{"formula": "delafossite CuFeO2", "xc": "DFT (PBEsol)", "remark": "doubtful: it relaxed to a cell whose proportions differ from the given one's by over 8%", "lowest zone-center optical phonon frequency (negative if imaginary) [1/cm]": 137.1}
{"formula": "RbAlPH", "sg": "P63mc", "xc": "r2SCAN meta-GGA", "lowest zone-center optical phonon frequency (negative if imaginary) [1/cm]": 63.37, "one-third of the trace of the high-frequency dielectric tensor": 4.891, "direction-averaged n(0)": 2.212, "birefringence (ne − no)": -0.323}